Calculated properties

| compound | symmetry | system | method | remark | Fermi-contact hyperfine coupling a for silicon-29 [MHz] | ²⁹Si anisotropic hyperfine parameter b (with A∥ = a + 2b) [MHz] |
|---|---|---|---|---|---|---|
| c-elemental silicon | - | Sn_Si-Fe_i associate, charge +1, spin 3/2, about C2v symmetry, nucleus: Si with 4 Si at 2.35 to 2.36 Å, 4.55 Å from the atom with the most spin, mean of 2 alike | HSE06 hybrid DFT | the isotropic part lacks core polarization | -2.88 | -0.35 |
| 4H-SiC | P63mc | F on C's site, 4H polytype, charge +2, spin 1/2, on the quasi-cubic site of C, about Cs symmetry, nucleus: Si with 3 C at 1.82 to 1.85 Å and 1 F at 1.87 Å, 3.52 Å from the atom with the most spin | r²SCAN on HSE06 geometries | this charge is never the stable one; the isotropic part lacks core polarization | -21.8 | -5.52 |
| α-quartz SiO2 | P3221 | vacancy of O, charge -1, spin 1/2, about C1 symmetry, nucleus: Si with 3 O at 1.67 to 1.70 Å and 1 Si at 2.43 Å, with the most spin | PBEsol on HSE06 geometries | a lower, rearranged state exists; the isotropic part lacks core polarization | -613 | -27.7 |
| beta-Si3N4 | P63/m | C on Si's site next to C on Si's site, charge +1, spin 1/2, about Cs symmetry, nucleus: Si with 4 N at 1.73 to 1.79 Å, 1.79 Å from the atom with the most spin | HSE06 hybrid DFT | the isotropic part lacks core polarization | 34.4 | -0.63 |